First-principles data

[r2SCAN+U] Ca2NiOsO6 (P21/c): formation energy = -2.17 eV per atom
[r2SCAN+rVV10 shifted to the HSE06 gap] monoclinic ordered Cs0.2Na0.8Br (C2/m, #12): static refractive index n(0) = 1.67, clamped-ion dielectric permittivity ε(∞) = 2.79, real part of the complex refractive index at 589 nm = 1.70, birefringence in the long-wavelength limit = 0.015, Δn(589 nm) = 0.017, Abbe value = 36
[r2SCAN+U shifted to the HSE06 gap] orthorhombic LiSrLa3MnO8 (Amm2, #38): direct absorption onset at α = 1 μm⁻¹ = 3.79 eV, calculated absorption threshold measured from the band-gap energy = 0.19 eV, direct absorption onset at α = 10 μm⁻¹ = 4.65 eV, α at 589 nm (direct transitions only) = 0.00 per μm, maximum theoretical PV efficiency for a 0.5-micrometer-thick absorber (direct absorption only) = 0.4 %
[r²SCAN] orthorhombic Ca2PtGe (calcium platinum germanide) (Amm2, #38): mean interband ε″ (800–2500 nm) = 11
[r2SCAN shifted to the HSE06 gap] orthorhombic CsZnPO4 (Pna21, #33): n_a(589 nm) = 1.61, n_b(589 nm) = 1.61, refractive index along the c axis at 589 nm = 1.62
[r2SCAN+rVV10] Tl4TeSe2 (Cmcm): average Bader volume of Tl = 30.3 Å³, average Bader volume of Te = 40.0 Å³, average Bader volume of Se = 33.1 Å³
[r2SCAN+rVV10] Ba2TiSe3S (Immm): average Bader charge of Ba = 1.47 e, average Bader charge of Ti = 1.79 e, average Bader charge of Se = -1.19 e, average Bader charge of S = -1.16 e
[r2SCAN+U+rVV10] orthorhombic Tl2VBrCl5 (Imm2, #44): magnitude of m_s(V) with SOC = 0.98 μB
[r²SCAN] tetragonal Zr-Ni-Bi compound Zr4NiBi2 (I4/mcm, #140): atomic volume = 23.1 Å^3/atom
[r2SCAN+rVV10] SrBi (P4/mmm): product of resistivity and electron mean free path along the least favourable axis = 29.1 ×10⁻¹⁶ Ω m²
[r2SCAN+rVV10] C13H14Cl2N2O2RuS (P-1): E_hull = 301 meV/atom, cohesive energy E_c = 4.76 eV per atom, ρ = 1.85 g/cm3
[HSE06] Sr2YbSbBr3 (P4/mmm): calculated direct band gap = 2.00 eV, calculated energy gap including spin-orbit interaction = 1.71 eV, calculated lowest direct bandgap including spin-orbit interaction = 1.71 eV
[r²SCAN] tetragonal V-Cr-Ni compound VCr2Ni9 (P4/mmm, #123): average Bader charge of V = 1.16 e, average Bader charge of Cr = 0.84 e, average Bader charge of Ni = -0.31 e
[r²SCAN] trigonal Ni-Ag-Sn compound NiAgSn2 (P-3m1, #164): first-neighbor distance r(Ni–Sn) = 2.61 Å, first-neighbor distance r(Ni–Ag) = 2.71 Å
[r²SCAN] AgBi2PuO8 (C2/m): density of states at the Fermi level with spin-orbit coupling = 0.08 per eV per atom
[r²SCAN] cubic Mg-Rh-Ga compound MgRh2Ga (Fm-3m, #225): first-neighbor distance r(Mg–Rh) = 2.62 Å, first-neighbor distance r(Rh–Ga) = 2.62 Å
[r2SCAN+rVV10] monoclinic Ag3ZrBr7 (silver zirconium bromide) (Cm, #8): formation energy = -0.91 eV per atom
[r2SCAN+U] monoclinic Ba2CeNbO6 (barium cerium niobium oxide) (C2/m, #12): pressure coefficient of the band gap dE_g/dP = -37.2 meV/GPa, calculated dE_g/d ln V = 4.88 eV, calculated hydrostatic deformation potential of the lowest direct gap (dE/d ln V) = 4.83 eV, volume dependence of the magnetic moment, ∂ln m/∂ln V = 0.04, bulk modulus = 131 GPa
[r²SCAN] orthorhombic Ag5PS4Br2 (Amm2, #38): conduction-band density-of-states effective mass = 0.25 m_e, effective DOS N_c (T = 300 K) = 3e+18 per cm³, ΔE to next CB = 1.35 eV, m_h* = 1.6 m_e, density of states effective mass of holes = 3.2 m_e, hole effective density of states (Nv) at room temperature = 1.4e+20 per cm³
[r²SCAN] IrPt5Zn6 (P2/m): bare intraband plasma frequency ħω_p = 6.76 eV, lowest bare plasma energy over all polarisations = 6.09 eV, lowest plasmon energy = 16.83 eV, −ε′/ε″ (633 nm) = 0.40, solar absorptance at zero transmittance = 34 %, daylight transmission at 10 nm thickness = 30 %
[r2SCAN+U] monoclinic InVO2 (indium vanadium oxide) (C2/m, #12): magnetic moment = 0.00 μB/atom
[r²SCAN] triclinic Sr3Al3N5 (strontium aluminum nitride) (P-1, #2): aluminum 3p occupation number per atom = 0.9, band center ε_3p − E_VBM of occupied Al states = -2.76 eV, nitrogen 2p occupation number per atom = 4.7, band center ε_2p − E_VBM of occupied N states = -1.80 eV
[r2SCAN+rVV10] KYSe2 (R-3m): principal EFG component V_zz at the K site = -1.43 ×10²¹ V/m², EFG asymmetry (K) = 0.00, size of the K NMR quadrupolar coupling C_Q = 2.08 MHz, frequency of the uppermost K NQR line = 1.04 MHz, principal EFG component V_zz at the Y site = 1.11 ×10²¹ V/m², EFG asymmetry (Y) = 0.00
[r2SCAN + SOC] triclinic C16H24N6O22 (P-1, #2): VB spin splitting = 0.00 meV, α (VB spin splitting) = 0.00 eV Å, conduction-band spin splitting Δ_c = 0.00 meV, coefficient α of the linear-in-k spin splitting in the conduction band = 0.00 eV Å